Computed values

formula; system; theory; result
m-HfO2; complex formed by a tungsten-on-hafnium substitution and an oxygen vacancy (WHf–VO), charge 0, spin 1, on the O site with 4 Hf at a mean 2.20 Å, about C1 symmetry, nucleus: W with 6 O at 2.06 to 2.19 Å, part of the defect and with the most spin; PBEsol on HSE06 geometries; N↑ − N↓ in the atom's Voronoi cell 1.425 electrons
3C-SiC; chromium-on-silicon substitution (CrSi), 3C polytype, charge 0, spin 1, about Td symmetry, nucleus: Cr with 4 C at 1.95 Å, part of the defect and with the most spin; hybrid DFT (HSE06); "N↑ − N↓ in the atom's Voronoi cell 2.204 electrons; atomic s spin population ρ_s (PAW sphere) 0.022 electrons; N_p↑ − N_p↓ in the atom's PAW sphere -0.010 electrons; atomic d spin population ρ_d (PAW sphere) 2.177 electrons"